Computed values

Crystal & Case & Theory & Remark & Result \\
\hline
Ir(CH2CHCH2)2* on Si-terminated IrSi(011) (setting with b < a < c) & - & optB88-vdW//rev-vdW-DF2 & the same calculation in rev-vdW-DF2 missed its lab check & energy of formation from Ir(s), CH4(g) and H2(g) 4.86 eV \\
CHNH2 on the Al-terminated (110) surface of Al3Ta & - & RPBE//rev-vdW-DF2 & the same calculation in rev-vdW-DF2 missed its lab check & formation energy (gas-phase references: CH4, NH3, H2) 2.08 eV \\
COOH* on Al/Ni-terminated NiAl(110) & - & r2SCAN+rVV10//rev-vdW-DF2 & the same calculation in rev-vdW-DF2 missed its lab check & formation energy (gas-phase references: H2O, CH4, H2) 1.45 eV \\
substitutional F at the O site in a-InGaZnO with In:Ga:Zn = 3:1:2 & n-type limit (E_F at the CBM), chemical potentials set by ½F2 and ½O2, original first shell of the O site: Ga at 1.80 Å, In at 2.07 and 2.24 Å & r2SCAN meta-GGA & a learned potential made the glass; not checked against measurements; one site in one model; in a larger cell the conduction band may take its electrons; the ion has left its site, so it's more like an interstitial near a neutral vacancy & formation energy at charge -1 0.36 eV \\
Mo((CH3)3CN) adsorbed on Si-terminated hexagonal MoSi2(10-11) & - & optB88-vdW//rev-vdW-DF2 & the same calculation in rev-vdW-DF2 missed its lab check & formation energy (reference phases: Mo(s), CH4(g), NH3(g), H2(g)) 2.15 eV \\
interstitial O2 molecule in 1:1:2 amorphous In-Ga-Zn oxide (ratio In:Ga:Zn) & site: beside a void, form at q = 0: triplet O2, metal bonds: none on either O, E_C − E_F = 0 eV, reference: O2(g) & HSE06 hybrid DFT & a learned potential made the glass; not checked against measurements, and a related check on crystals missed; without dispersion; one site in one model; includes a lasting rearrangement of the glass & formation energy at charge -1 -0.04 eV; formation energy at charge -2 -1.13 eV \\
CH3CH2CH2CH* on Al/Rh-terminated RhAl(110) & - & rev-vdW-DF2 & this method missed its lab check & formation energy referenced to gas-phase CH4 and H2 2.95 eV \\
an O vacancy near the interface of orthorhombic Hf0.5Zr0.5O2(100) on amorphous SiO2 & 0.6 Å into the amorphous SiO2 from interface 1, at a site bonded to 1 Hf + 1 Si, Fermi level at the VBM of orthorhombic Hf0.5Zr0.5O2, against O2 molecules & HISS & one site in one model; includes a wider rearrangement of the stack; not converged with the cell's size; not checked against measurements & formation energy of the defect with charge q = +2 -4.29 eV \\
interstitial H near the interface of GeO2 on Ge(001) & 6.3 Å into the Ge from interface 1, bonded to 2 Ge at charge +1, bonded to 1 Ge at charge -1, Fermi level at the VBM of Ge, against H2 molecules & HISS & one site in one model; its depth differs with its charge; not checked against measurements & formation energy of the defect with charge q = -1 2.27 eV \\
a Si vacancy near the interface of SiO2 on Si(001) (model 3) & 3.3 Å into the Si from interface 2, at a site bonded to 4 Si, Fermi level at the VBM of Si, against Si & HSE06 hybrid DFT & one site in one model; a nearby site is lower; a lower state of another sort isn't counted; includes a wider rearrangement of the stack; the defect moves or rebonds away from this site; not checked against measurements & formation energy of the defect with charge q = 0 3.35 eV \\
MoN/Mo(111) adsorption system & - & optB88-vdW//rev-vdW-DF2 & the same calculation in rev-vdW-DF2 missed its lab check & energy of formation from Mo(s), NH3(g) and H2(g) -0.27 eV \\
RhCl(PF3) adsorbed on Rh(111) with an Cl precoverage of 6.0 nm⁻² & 1.01 nm² surface supercell & RPBE//rev-vdW-DF2 & the same calculation in rev-vdW-DF2 missed its lab check on clean surfaces; the layer rearranges into a higher form than its reference, and a lower one may exist; an adsorbed state may be short-lived & ΔE_form, energy zero set by solid Rh and HCl, HF, PH3 and H2 gases 0.05 eV; ΔΔE_ads vs. clean surface (positive = weaker binding) 1.89 eV \\
substitutional N on the O site in amorphous In-Ga-O (In:Ga = 1:1) & at an O site with original bond lengths of 1.84 and 1.86 Å (Ga–O) and 2.08 Å (In–O), E_F at the CBM, relative to ½N2 and ½O2 & r2SCAN meta-GGA & a learned potential made the glass; not checked against measurements, and a related check on crystals missed; a single hole may be bound too weakly; one site in one model & formation energy at charge 0 4.54 eV \\
interstitial H near the interface of amorphous SiO2 on amorphous InGaZnO4 (model 2) & 0.8 Å into the amorphous InGaZnO4 from interface 2, bonded to 1 O at charge +1, bonded to 1 Ga + 1 In at charge -1, Fermi level at the VBM of amorphous InGaZnO4, against H2 molecules & HISS & one site in one model; not checked against measurements & formation energy of the defect with charge q = +1 -3.96 eV \\
Ti(N(CH3)2)Cl2 adsorbed on Al-terminated γ-TiAl(110) & - & optB88-vdW//rev-vdW-DF2 & the same calculation in rev-vdW-DF2 missed its lab check & ΔE_form, energy zero set by solid Ti and CH4, NH3, HCl and H2 gases -3.44 eV \\
H_i near the SiO2/Si0.5Ge0.5(001) interface, Si0.5Ge0.5 strained to Si & 5.6 Å into the amorphous SiO2 from interface 1, bonded to 1 O at charge +1, bonded to 1 Si at charge -1, Fermi level at the VBM of Si0.5Ge0.5, against H2 molecules & HSE06 hybrid DFT & one site in one model; its depth differs with its charge; not checked against measurements & formation energy of the defect with charge q = -1 2.27 eV \\
interstitial O near the interface of amorphous Al2O3 on amorphous InGa3Zn2O8 & 1.6 Å into the amorphous InGa3Zn2O8 from interface 2, bonded to 1 O at charge +2, bonded to 2 Ga + 1 Zn at charge -2, Fermi level at the VBM of amorphous InGa3Zn2O8, against O2 molecules & HSE06 hybrid DFT & one site in one model; not checked against measurements & formation energy of the defect with charge q = +1 -0.81 eV; formation energy of the defect with charge q = 0 0.75 eV \\
CCHCH(O)CC adsorbed on Ru(10-15) & - & optB88-vdW//rev-vdW-DF2 & the same calculation in rev-vdW-DF2 missed its lab check & formation energy (gas-phase references: CH4, H2O, H2) 5.15 eV \\
substitutional N at the O site in a-InGaZnO with In:Ga:Zn = 2:1:1 & 3-site average, defect anion coordination 2 In + 2 Zn, E_F = E_C, chemical potentials from ½N2 and ½O2 & HSE06 hybrid DFT & a learned potential made the glass; not checked against measurements, and a related check on crystals missed & formation energy at charge -1 3.91 eV \\
adsorbed Ta(NH)F on ε-TaN(10-11) (N termination) & - & rev-vdW-DF2 & this method missed its lab check & formation energy (reference phases: Ta(s), HF(g), NH3(g), H2(g)) -3.28 eV \\
substitutional N at the O site in a-InGaZnO with In:Ga:Zn = 3:1:1 & O site initially coordinated by four In (2.10, 2.18, 2.23, 2.40 Å), Fermi level at the CBM, chemical potentials from ½N2 and ½O2 & r2SCAN meta-GGA & a learned potential made the glass; not checked against measurements, and a related check on crystals missed; a single hole may be bound too weakly; one site in one model & formation energy at charge 0 4.79 eV \\
atomic H adsorbed on Al-terminated RuAl(100) precovered with 9.3 Al per nm² & 1.07 nm² surface supercell & optB88-vdW//rev-vdW-DF2 & the same calculation in rev-vdW-DF2 missed its lab check on clean surfaces & energy of formation from H2(g) -0.03 eV; ΔΔE_ads vs. clean surface (positive = weaker binding) 0.22 eV \\
MoCp2 adsorbed on Mo/N-terminated β-Mo2N(001) & - & rev-vdW-DF2 & this method missed its lab check & energy of formation from Mo(s), CH4(g) and H2(g) 8.92 eV \\
interstitial H2O (molecular or as 2 OH) in a-In-Ga-Zn-O with In:Ga:Zn = 1:4:1 & at a site beside a void where it rests at charge 0 as two hydroxyls, with O bonded to Ga at 2.01 Å, In at 2.11 Å, and O bonded to Ga at 1.93 Å, In at 2.33 Å, Fermi level at the conduction band minimum, against water vapour & HSE06 (relaxed in HSE06) & a learned potential made the glass; not checked against measurements, and a related check on crystals missed; without dispersion; one site in one model & formation energy at charge 0 -0.51 eV \\